DFT results

With DD-RSH-CAM, we obtain for S on O's site in cubic La2O3 [Ia-3] a distance from the S atom to its nearest neighbour, La (charge -1) of 2.66 Å and a displacement of the S atom from the lattice site (charge -1) of 0.49 Å.